Calculated properties

formula & space group & case & functional & remark & result \\
\hline
Ca2BiSbO6 & R3 & - & r²SCAN & - & formation energy -2.26 eV per atom \\
Tl4Cu3CdF12 & Im-3 & - & r²SCAN & - & bulk modulus 66 GPa \\
CdSb2O4 & P42/mbc & carriers: electrons & HSE06 with spin-orbit coupling where it matters, at 300 K & - & density-of-states mass of the electrons in HSE06 0.81 mₑ \\
Ca5Zn7Mo6O30 & P1 & - & HSE06 & - & theoretical least direct gap 2.96 eV; theoretical band gap with spin-orbit coupling 2.96 eV \\
KZnN & I4/mmm & - & r²SCAN+rVV10 & - & magnetic moment 0.00 μB per atom \\
Cu2HgIn2S5 & Cm & - & r²SCANh & - & theoretical band gap 0.62 eV \\
Sr32O31 & P2/m & - & r²SCAN & - & volume 17.6 Å³ per atom \\
RbPb2I4Br (001) surface & I4/mcm & against: water & band alignment in G0W0 (on r²SCAN's bands) & about 0.9 eV less on a face of like energy; the crystal distorts in a learned potential & margin for making hydrogen at pH 7 by G0W0 1.45 eV \\
SrZn3O4 (150) surface & Cmc21 & - & band alignment in G0W0 (on r²SCAN's bands) & - & ionisation energy by G0W0 at the most stable face 6.27 eV; electron affinity by G0W0 2.79 eV \\
MoCoGe (110) surface & F-43m & - & r²SCAN & - & surface energy 1.79 J/m² \\
Ba3Cd4O7 (20-1) surface & C2/m & - & r²SCAN & - & surface energy 0.82 J/m² \\
LuAlO3 perovskite & - & - & HSE06 & without LO-TO splitting & highest zone-center phonon 731 cm⁻¹ \\
Bi2Si2O7 & C2/m & B on Si's site & the study of a defect (r²SCAN, against HSE06's band edges, with one trapped carrier's self-interaction removed) & - & dopant's formation energy in mid-gap 0.68 eV \\
Rb6Fe6SnSi17O48 & P1 & - & r²SCAN+U & - & magnetic moment 0.00 μB per atom \\
RbTlTi2O5 & C2/m & - & r²SCAN & - & density 5.24 g/cm³; energy above competing phases 29 meV/atom; cohesive energy 5.62 eV/atom \\
Li2LuYTe4 & P2/m & - & r²SCAN+rVV10 & - & bulk modulus 41 GPa \\
RbKLi2O2 & P4/nmm & - & G0W0 from r²SCAN & - & theoretical band gap by G0W0 4.83 eV \\
HfNbC2 & P4/nmm & - & PBEsol & - & volume 11.6 Å³ per atom \\
ScNbF7 & P42nm & element: F, temperature: 800, vacancies: 4 & PET-OMat corrected by BEEF-vdW, by classical dynamics & - & log10 of F's tracer diffusion coefficient (or its upper limit) at 800 K with 4% of its sites empty, in dynamics under a potential corrected by DFT -5.46 cm²/s; log10 of F's ionic conductivity (or its upper limit) at 800 K with 4% of its sites empty, in dynamics under a potential corrected by DFT -0.72 S/cm \\
LaGa6 & I4/mmm & - & r²SCAN & - & volume 19.8 Å³ per atom \\
AgIn26As26I & R3m & - & HSEsol & - & formation energy -0.32 eV per atom \\
Ta32Se5S8 & C2/m & - & r²SCAN+rVV10, from the Fermi surface & - & mean plasma frequency 2.29 eV \\
Y2BiO2 & I4/mmm & - & r²SCAN & - & volume 20.2 Å³ per atom \\
ordered Ba0.5Sr0.5Bi3 & P4/mmm & - & r²SCAN+rVV10 & - & theoretical band gap 0.00 eV \\